Simulation summary

Compound & Theory & Remark & Mo Hirshfeld charge (product) [e] \\
\hline
the gas-phase oxidative addition MoHCp(CO)2 + CH4 → MoH2(CH3)Cp(CO)2 & ωB97X-D3(BJ) & the path may end in a higher isomer of the product & 0.38 \\